Calculated properties

r2SCAN+rVV10 gives a 3-atom Re cluster on bare monoclinic HfO2(-111) (lowest form found, unreacted with the surface) (remark: this method missed its lab check; rests on an intact structure that is metastable against reacting with the surface; the flat form isn't level) a binding energy per atom against isolated adatoms (positive if bound) of 2.32 eV, an energy to detach one atom as an isolated adatom of 3.80 eV, an energy per atom relative to the bulk metal of 3.58 eV and a binding energy per atom against free atoms (positive if bound) of 4.38 eV.

rev-vdW-DF2 gives In_6 cluster on the bare buckled-dimer Si(100) surface in its p(2×2) cell (lowest form found, unreacted with the surface) (remark: the same calculation in r2SCAN+rVV10 missed its lab check; the flat form isn't level) a binding energy per atom against isolated adatoms (positive if bound) of 0.23 eV, an energy to detach one atom as an isolated adatom of 0.19 eV, a binding energy per atom against free atoms (positive if bound) of 2.82 eV, an energy to split into adsorbed clusters of 4 and 2 atoms of 0.59 eV and an energy to split into adsorbed clusters of 3 and 3 atoms of 0.08 eV.

GGA-PBEsol gives titanium cluster (n = 4) on a bare GaN(10-10) substrate (lowest form found, unreacted with the surface) (remark: the same calculation in r2SCAN+rVV10 missed its lab check; the intact adatom is only metastable; rests on an intact structure that is metastable against reacting with the surface; the flat form isn't level) a binding energy per atom against isolated adatoms (positive if bound) of 0.15 eV and an energy to detach one atom as an isolated adatom of 0.13 eV.

GGA-PBEsol predicts that Zn_2 on TiN(111):NH, with NH in all sites of the next N layer (lowest form found, unreacted with the surface) (remark: the same calculation in r2SCAN+rVV10 missed its lab check; an idealized termination) has a binding energy per atom against isolated adatoms (positive if bound) of 0.08 eV, an energy to detach one atom as an isolated adatom of 0.15 eV, an energy per atom relative to the bulk metal of 1.37 eV and a binding energy per atom against free atoms (positive if bound) of 0.21 eV.

GGA-PBEsol gives Nb_6 cluster on graphene (lowest form found, unreacted with the surface) (remark: the same calculation in r2SCAN+rVV10 missed its lab check) a binding energy per atom against isolated adatoms (positive if bound) of 3.28 eV, an energy to detach one atom as an isolated adatom of 4.43 eV, an energy per atom relative to the bulk metal of 2.43 eV, an energy to split into adsorbed clusters of 4 and 2 atoms of 5.88 eV and an energy to split into adsorbed clusters of 3 and 3 atoms of 4.79 eV.

HSE06+D3(BJ)//r2SCAN+rVV10 predicts that monolayer WS2 with an adsorbed Bi_4 cluster (lowest form found, unreacted with the surface) (remark: the same calculation in r2SCAN+rVV10 missed its lab check) has a binding energy per atom against isolated adatoms (positive if bound) of 1.88 eV, a binding energy per atom against free atoms (positive if bound) of 2.40 eV and an energy to split into adsorbed clusters of 2 and 2 atoms of 3.26 eV.

RPBE predicts that iron cluster (n = 3) on a bare RuAl(110) substrate (lowest form found, unreacted with the surface) (remark: the same calculation in r2SCAN+rVV10 missed its lab check) has a binding energy per atom against isolated adatoms (positive if bound) of 0.07 eV, an energy to detach one atom as an isolated adatom of 0.13 eV, an energy per atom relative to the bulk metal of 0.63 eV and a binding energy per atom against free atoms (positive if bound) of 3.64 eV.

GGA-PBEsol predicts that manganese cluster (n = 3) on a bare RuO2(110) substrate (lowest form found, unreacted with the surface) (remark: the same calculation in r2SCAN+rVV10 missed its lab check; a much lower form may have been missed; rests on an intact structure that is metastable against reacting with the surface; the slab's magnetism may be an artefact; its magnetic state differs between methods) has a binding energy per atom against isolated adatoms (positive if bound) of 0.13 eV, an energy to detach one atom as an isolated adatom of 0.16 eV and a binding energy per atom against free atoms (positive if bound) of 4.09 eV.

HSE06+D3(BJ)//r2SCAN+rVV10 gives a cluster of 6 zinc atoms on a bare (10-10)-oriented wurtzite ZnO substrate (lowest form found, unreacted with the surface) (remark: the same calculation in r2SCAN+rVV10 missed its lab check; a larger cell may hold a lower, longer shape) a binding energy per atom against isolated adatoms (positive if bound) of 0.09 eV, a binding energy per atom against free atoms (positive if bound) of 1.01 eV and an energy to split into adsorbed clusters of 4 and 2 atoms of 0.62 eV.

GGA-PBEsol gives Pd_5 on W(110)-(2×1)-O (0.5 ML, threefold hollow sites) (lowest form found, unreacted with the surface) (remark: the same calculation in r2SCAN+rVV10 missed its lab check; a larger cell may hold a lower, longer shape; rests on an intact structure that is metastable against reacting with the surface; the flat form isn't level) a binding energy per atom against isolated adatoms (positive if bound) of -0.28 eV, an energy to detach one atom as an isolated adatom of -0.37 eV, an energy per atom relative to the bulk metal of 0.52 eV, a binding energy per atom against free atoms (positive if bound) of 3.92 eV and an energy to split into adsorbed clusters of 3 and 2 atoms of -1.99 eV.

RPBE predicts that a 2-atom Mg cluster on Mo(110), with half a layer of O in threefold hollows (2×1) (lowest form found, including any reaction with the surface) (remark: the same calculation in r2SCAN+rVV10 missed its lab check; it reacts with the surface, and a lower structure may well be missing) has a binding energy per atom against isolated adatoms (positive if bound) of 0.16 eV, an energy per atom relative to the bulk metal of -0.23 eV and a binding energy per atom against free atoms (positive if bound) of 1.57 eV.

GGA-PBEsol gives zinc cluster (n = 4) on a bare GaAs(110) substrate (lowest form found, unreacted with the surface) (remark: the same calculation in r2SCAN+rVV10 missed its lab check; the flat form isn't level) a binding energy per atom against isolated adatoms (positive if bound) of 0.01 eV, an energy per atom relative to the bulk metal of 0.60 eV, a binding energy per atom against free atoms (positive if bound) of 0.98 eV and an energy to split into adsorbed clusters of 2 and 2 atoms of 0.22 eV.

rev-vdW-DF2 gives Ti_5 on β-Si3N4(10-10) (4.5 NH2 nm⁻² and 4.5 NH nm⁻²) (lowest form found, unreacted with the surface) (remark: the same calculation in r2SCAN+rVV10 missed its lab check; may include a change of the surface itself; a much lower form may have been missed; rests on an intact structure that is metastable against reacting with the surface; a cluster reacted with the surface in this method; the flat form isn't level) a binding energy per atom against isolated adatoms (positive if bound) of 1.83 eV, an energy to detach one atom as an isolated adatom of 2.34 eV, an energy per atom relative to the bulk metal of 1.90 eV, a binding energy per atom against free atoms (positive if bound) of 3.49 eV and an energy to split into adsorbed clusters of 3 and 2 atoms of 2.93 eV.

HSE06+D3(BJ)//r2SCAN+rVV10 gives an adsorbed Al4 cluster on the basal plane of monolayer 1T-SnS2 (lowest form found, unreacted with the surface) (remark: the same calculation in r2SCAN+rVV10 missed its lab check; the intact adatom is only metastable; rests on an intact structure that is metastable against reacting with the surface; the program warned about an electronic state; the flat form isn't level) a binding energy per atom against isolated adatoms (positive if bound) of 0.71 eV.

r2SCAN+rVV10 predicts that Re_6 adsorbed on pristine CoSi2(111) with an outermost Si-Co-Si trilayer (lowest form found, unreacted with the surface) (remark: this method missed its lab check; a much lower form counts as reacted only by a slightly stretched bond; rests on an intact structure that is metastable against reacting with the surface; the flat form isn't level) has a binding energy per atom against isolated adatoms (positive if bound) of -0.89 eV, an energy to detach one atom as an isolated adatom of -1.04 eV, an energy per atom relative to the bulk metal of 1.37 eV, a binding energy per atom against free atoms (positive if bound) of 6.59 eV, an energy to split into adsorbed clusters of 4 and 2 atoms of 1.55 eV and an energy to split into adsorbed clusters of 3 and 3 atoms of 1.32 eV.

RPBE gives Zn_2 on clean Ta-terminated θ-TaN(0001) (lowest form found, unreacted with the surface) (remark: the same calculation in r2SCAN+rVV10 missed its lab check) a binding energy per atom against isolated adatoms (positive if bound) of -0.05 eV, an energy to detach one atom as an isolated adatom of -0.10 eV, an energy per atom relative to the bulk metal of -0.61 eV and a binding energy per atom against free atoms (positive if bound) of 1.35 eV.